Calculated properties

According to GGA-PBEsol, Cu2 Mn1 Ni1 in No. 139 (remark: without LO-TO splitting) has a top optical phonon of 277 cm⁻¹.